First-principles data

Formula  Symmetry  System  Theory  Remark  E_surf [J m-2]
InSrClBr2 (0 1 0)  #11  slab thickness = 9.4 Å  r2SCAN  -  0.21
Sn3RuY (1 0 0)  #107  slab thickness = 9.3 Å  r2SCAN+SOC  doubtful: it includes the strain energy of another functional's geometry  0.75
ordered Mg0.4Zn0.6S0.2Te0.8 (11-20)  #160  slab thickness = 6.4 Å  PBEsol  -  0.38
Pd2RuSc3 (1 1 0)  #123  slab thickness = 9.1 Å  AM05  doubtful: it includes the strain energy of another functional's geometry  1.70
Hf2GaN  R3m  (11-20) surface, 7.9 Å film  r2SCAN+D3(BJ)-ATM  doubtful: it includes the strain energy of another functional's geometry  2.24
Cu5AgNi2 (1 1 0)  #25  slab thickness = 10.4 Å  EAM (force field)  -  1.38
Pt2Ta (0 0 1)  #139  slab thickness = 8.4 Å  r2SCAN+SOC  -  2.49
Sc6GeS5 (0 1 0)  #12  slab thickness = 16.5 Å  optB86b-vdW  doubtful: it includes the strain energy of another functional's geometry  1.27
GaIn2P2As (11-20)  #164  slab thickness = 9.5 Å  AM05  doubtful: it includes the strain energy of another functional's geometry  0.46
Zr3Ni4Si2  P-62m  (10-10) surface, 21.8 Å film  HSE06  doubtful: it includes the strain energy of another functional's geometry  2.33
Ca7Pd2Au2  Imm2  (010) surface, 15.2 Å film  MACE-MPA-0 (machine-learned potential)  -  0.59
ZnZr2C (0 0 1)  #63  slab thickness = 9.1 Å  PBEsol  -  1.78
BiCdBaF (1 0 0)  #129  slab thickness = 4.6 Å  rev-vdW-DF2  doubtful: it includes the strain energy of another functional's geometry  0.53
AgCuZn2  I-4m2  (100) surface, 9.3 Å film  HSE06  doubtful: it includes the strain energy of another functional's geometry  1.10
Nb3HfC2N2 (0 1 0)  #8  slab thickness = 7.7 Å  HSE06  doubtful: it includes the strain energy of another functional's geometry  3.07
KBr3  P-1  (001) surface, 21.0 Å film  r2SCAN  doubtful: it includes the strain energy of another functional's geometry  0.10
ordered ScTe0.5S0.5 (11-20)  #194  slab thickness = 9.5 Å  MACE-MPA-0 (machine-learned potential)  -  0.78
Ba2SbSnP (1 0 0)  #11  slab thickness = 14.7 Å  PET-OMAD-S (machine-learned potential)  -  0.24
Sn2Au3Sb2 (1 1 0)  #12  slab thickness = 12.1 Å  HSE06  doubtful: it includes the strain energy of another functional's geometry  0.54
Ti2Zr2N3 (0 0 1)  #12  slab thickness = 10.2 Å  PBEsol  -  2.21
Mg3Si2 (1 0 0)  #96  slab thickness = 10.4 Å  PBEsol  -  0.80
YRe4Si2  P42/mnm  (001) surface, 6.2 Å film  PBEsol  -  3.08
Bi2GaIn8 (0 0 1)  #71  slab thickness = 8.1 Å  PBEsol  -  0.51
RuK2Cl4Br2 (1 0 1)  #139  slab thickness = 11.4 Å  r2SCAN  -  0.06